{"compound": "cubic carbon", "space_group": "Fd-3m", "system": "vanadium on a lattice site, charge -1, spin 1, about Td symmetry, nucleus: C with 4 C at 1.54 Å, 3.56 Å from the atom with the most spin, mean of 6 alike", "method": "PBEsol on HSE06 geometries", "isotropic HFCC for ¹³C [MHz]": -0.09, "b(¹³C) (where A∥ = a + 2b) [MHz]": 0.44, "site spin magnetisation (Voronoi-cell integration) [electrons]": 0.000}
{"compound": "4H-silicon carbide", "system": "Mo incorporated on the Si sublattice (Mo_Si), 4H polytype, charge 0, spin 1, on the quasi-cubic site of Si, about C3v symmetry, nucleus: C with 3 Si at 1.87 Å and 1 Mo at 2.07 Å, 2.07 Å from the atom with the most spin", "method": "HSE06", "isotropic HFCC for ¹³C [MHz]": -14.3, "b(¹³C) (where A∥ = a + 2b) [MHz]": -0.30, "site spin magnetisation (Voronoi-cell integration) [electrons]": 0.037, "atomic s spin population ρs (PAW sphere) [electrons]": -0.004, "local p-channel spin population (PAW-sphere projection) [electrons]": -0.011}